LaY3O6 (space group R3), (0001)-plane biaxial strain: -1%; CHGNet 0.3.0 (machine-learned potential); E_strain: 1.976 meV/atom; average in-plane stress (σ_xx + σ_yy)/2 (tensile > 0): -2.065 GPa
trigonal K3NaCr2O8, (10-10)-plane biaxial strain: +1%; GGA-PBEsol; E_strain: 0.421 meV/atom; average in-plane stress (σ_xx + σ_yy)/2 (tensile > 0): 0.626 GPa